Simulation summary

formula & system & theory & remark & O K-edge absorption onset shift relative to the same atom without the defect [eV] & O K-edge XAS centroid shift vs. the same atom in the defect-free structure [eV] \\
\hline
non-crystalline In-Ga oxide of metal composition In:Ga = 1:1 & O atom (neighbours Ga at 1.99 Å (which has 5 O), In at 2.15 Å (5 O), In at 2.18 Å (6 O), In at 2.45 Å (5 O); 2.8 Å from the defect) at an O vacancy (charge +2; the missing O was bonded to 3 In; nearest metals In at 2.7 Å, In at 2.7 Å, Ga at 2.8 Å, In at 2.9 Å and In at 3.2 Å) & LAK with a full core hole on r²SCAN geometries & such values missed their lab check; a learned potential made the glass & -0.12 & -0.15 \\